Simulation summary

Calculations on α-BFO (at 5 GPa) with PBE (remark: doubtful) yield an electron effective mass of 5.03 m₀.

With LDA, we obtain for hexagonal cadmium(II) sulfide (#186) (same cell size and shape as CdSe) an electron effective mass of 0.08 m₀. Experiment gives unstrained CdS (P63mc) an electron mass of 0.2 m_e (at Γ).

Calculations on monoclinic LaLuTaNbO₈ (#3) with r²SCAN (remark: doubtful) yield an electron effective mass of 2.95 m₀.

Calculations on tetragonal BaSr₂Sn₃O₉ (#123) with PBEsol yield an electron effective mass of 0.19 m₀.

With PBE+D3(BJ), we obtain for trigonal HfSnS₂Se₂ (#156) an electron effective mass of 0.41 m₀.

Calculations on Mo4S3Se4Te (Cm) with LDA (remark: doubtful) yield an electron effective mass of 0.64 m₀.

With PBEsol, we obtain for SiGe5N8 (Pm) (-1.2% biaxial strain in the (001) plane) an electron effective mass of 0.29 m₀.

Calculations on high-temperature clinoenstatite (magnesium metasilicate) with r²SCAN yield an electron effective mass of 0.41 m₀.

With PBEsol, we obtain for orthorhombic In₂AlSb₃ (#44) (remark: doubtful: the gap is so narrow that the bands may be inverted) an electron effective mass of 0.02 m₀.

Calculations on rhombohedral Sc₃Ga₂N₅ (#166) with SCAN yield an electron effective mass of 0.48 m₀.

With PBEsol, we obtain for Rb2NiF6 (Fm-3m) (+2% biaxial strain in the (001) plane) (remark: doubtful) an electron effective mass of 3.44 m₀.

Calculations on orthorhombic Sr₃P₄ (#43) with PBEsol (remark: doubtful) yield an electron effective mass of 0.74 m₀.

Calculations on rhombohedral SrHfO₂ (#160) with r²SCAN (remark: doubtful) yield an electron effective mass of 0.91 m₀.

With r²SCAN, we obtain for B1 barium monoxide an electron effective mass of 0.48 m₀. In the lab, BaO (phase not stated) shows an electron mass of 0.86 m_e (500 to 700 K, polaron, Hall mobility).

With mBJ, we obtain for monoclinic K₅SnAs₃ (#14) (under biaxial strain of -0.5% in the (001) plane) an electron effective mass of 0.39 m₀.

Calculations on monoclinic Zr₂TiGeO₈ (#8) (under biaxial strain of +2% in the (100) plane) with LDA yield an electron effective mass of 1.40 m₀.